- dangling bond of Si3≡C• type near the SiO2 interface with both polar faces of 4H-SiC (model 4), 0.7 Å into the 4H-SiC from interface 2, the C face, (000-1), of 4H-SiC against SiO2, total charge 0, reaction: C• + H2 → C-H + H: HISS (remark: one path at one site in one model; the same calculation in HSE06 missed its lab check) Ea (forward) 0.49 eV, reverse energy barrier 0.44 eV, ΔE_rxn 0.05 eV